{"formula": "PdS", "sg": "P63/mmc", "case": "(11-20) surface, 10.8 Å film", "xc": "DFT-LDA", "work function [eV]": 5.35}